DFT results

compound & space group & case & theory & remark & ¹⁷⁷Hf principal hyperfine coupling constant (smallest in magnitude) [MHz] & ¹⁷⁷Hf A-tensor eigenvalue of intermediate magnitude [MHz] & hafnium-177 hyperfine interaction tensor eigenvalue farthest from zero [MHz] \\
\hline
monoclinic HfO$_2$ & P2$_1$/c, monoclinic & Cu on the Hf site ($\mathrm{Cu_{Hf}}$), charge -2, spin 1/2, about C1 symmetry, nucleus: Hf with 7 O at 2.01 to 2.27 Å, 3.6 Å from the atom with the most spin & hybrid DFT (HSE06) & hardly checked against measurements for such a metal; the isotropic part lacks core polarization & 6.79 & 7.14 & 8.66 \\